{"formula": "trigonal Sn4GeSi7", "sg": "P3m1, No. 156", "xc": "r2SCAN", "average volume per atom [Å³/atom]": 24.8}